{"formula": "oxygen vacancy in amorphous mixed In–Ga oxide, metal ratio In:Ga = 1:1", "case": "sample average", "xc": "HISS + transition-state theory with r2SCAN prefactors", "remark": "a learned potential made the glass; not checked against measurements", "log₁₀(D / cm² s⁻¹) at 100 °C for E_F = E_CBM, including trapping at q = 0": -25.4, "log₁₀(D / cm² s⁻¹) at 200 °C for E_F = E_CBM, including trapping at q = 0": -20.3, "log₁₀(D / cm² s⁻¹) at 300 °C for E_F = E_CBM, including trapping at q = 0": -16.9, "log₁₀(D / cm² s⁻¹) at 400 °C for E_F = E_CBM, including trapping at q = 0": -14.6}
{"formula": "oxygen vacancy in amorphous mixed Ga–Zn oxide, metal ratio Ga:Zn = 5:1", "case": "174-atom model no. 1", "xc": "r2SCAN + transition-state theory", "remark": "a learned potential made the glass; not checked against measurements; corrected for the glass's own relaxation; a lower path may be missing", "log₁₀(D / cm² s⁻¹) at 100 °C for E_F = E_CBM, including trapping at q = 0": -27.6, "log₁₀(D / cm² s⁻¹) at 200 °C for E_F = E_CBM, including trapping at q = 0": -22.1, "log₁₀(D / cm² s⁻¹) at 300 °C for E_F = E_CBM, including trapping at q = 0": -18.6, "log₁₀(D / cm² s⁻¹) at 400 °C for E_F = E_CBM, including trapping at q = 0": -16.1}